Simulation summary

Formula	Case	Theory	Remark	Result
(001) SnF₄	reaction Sn(NH2)3* + F* → Sn vacancy + SnF(NH2)3(g) at a top Sn atom (originally bonded to 6 F), in-plane supercell area: 1.65 nm2	ωB97M-V//r²SCAN+rVV10	not checked against measurements	energy cost of releasing the etch product from the surface into the gas phase 5.38 eV
cubic gallium arsenide	Nb substituting for Ga, spin state with total moment 1 μB for defect charge +1 and 2 μB for defect charge 0	DFT-r2SCAN	this method missed its lab check	E(+/0) - E_VBM 0.13 eV; donor ionization energy (+/0) 0.83 eV